V2InO6 (C2/m) by TM -> mean density of states in a window of roughly ±0.2 eV centred on E_F 0.269 states/eV per atom, spin polarization near the Fermi level 99.91 %, maximum site-projected spin moment 0.513 μ_B
LiCdInSe3 (#8), +3% biaxial strain in the (010) plane, other dimensions held by HSE06 -> m_e* 0.18 mₑ
Y6UO12 (#148) by MACE-MPA-0+D3(BJ) (machine-learned potential) -> ΔH_f -3.76 eV/atom
SbI2 (C2/m) by rev-vdW-DF2 (remark: doubtful) -> average volume per atom 39.3 Å3/atom
NbMo4Co (#216) by PET-OMat-S (machine-learned potential) (remark: not the ground state) -> lowest optical-branch frequency at the BZ center (negative for an imaginary mode) 36.39 cm-1
Cs2HI (#127), +0.5% biaxial strain in the (001) plane by PET-OMAD-S+D3(BJ) (machine-learned potential) -> lowest optical-branch frequency at the BZ center (negative for an imaginary mode) -45.55 cm-1
Ge2TeS3 (C2), -0.5% uniaxial strain along [010] by PBEsol -> average volume per atom 26.2 Å3/atom
IrCo5Al2 (#38) by MACE-MPA-0 (machine-learned potential) -> ΔH_f -0.26 eV/atom